Ga2SbSe in P4/mmm
functional: SCAN
volume per atom: 21.8 Å³/atom

BaNi3 in R-3m
functional: r2SCAN
volume per atom: 19.2 Å³/atom

MgZn<sub>3</sub>Se<sub>2</sub>Te<sub>2</sub> in P3m1
functional: MS2
volume per atom: 26.4 Å³/atom

Cd3Hg2S5 in R3m
functional: PBEsol
volume per atom: 25.0 Å³/atom

Cs2AgTlCl6 in Fm-3m, #225
functional: r²SCAN+SOC
volume per atom: 29.8 Å³/atom

Li2HfCl6 in R-3, -3% uniaxial strain along [11-20]
functional: rVV10
volume per atom: 22.0 Å³/atom

Zn2SbBr in I-42d
functional: PET-MAD-S 1.6 (machine-learned potential)
volume per atom: 28.3 Å³/atom

RbGaAsH in P3m1
functional: r2SCAN
volume per atom: 22.8 Å³/atom